{"formula": "monoclinic LaSbS", "sg": "P2₁/m", "xc": "r²SCAN+rVV10", "volume [Å³/atom]": 26.3}
{"formula": "monoclinic Te₂Br", "sg": "C2/m", "xc": "HSE06", "calculated band gap [eV]": 1.06, "lab value": "Te2Br (phase not stated): optical gap 0.6 eV (powder, diffuse reflectance)"}